Li2PbS3 (lithium lead sulfide) (Imm2) / DFT (LDA) / energy of formation: -0.83 eV/atom
BiRb2SbO4 (C2), uniaxial ε_[100] = +3%, ε_⊥ = 0 / DFT-r2SCAN / mean distance to the nearest neighbour: 2.229 Å / shortest distance from Bi to its first shell of neighbours: 2.088 Å / longest distance from Bi to its first shell of neighbours: 2.320 Å